First-principles data

r²SCAN+rVV10 gives CsInTe3Y in P2_1/m, #11 an electric field gradient Vzz at Cs of -5.06 ×10²¹ V/m², an electric field gradient asymmetry η at the cesium nucleus of 0.31, an abs(CQ) for Cs of 0.420 MHz, a frequency of the uppermost Cs NQR line of 0.089 MHz, an electric field gradient Vzz at Y of -1.37 ×10²¹ V/m² and an electric field gradient asymmetry η at the yttrium nucleus of 0.52. r2SCAN gives Ga3La2Pd4Zn in P-4m2, #115 a minimum Pd–Ga interatomic distance of 2.50 Å, a minimum Pd–Zn interatomic distance of 2.55 Å and a minimum La–Pd interatomic distance of 3.33 Å.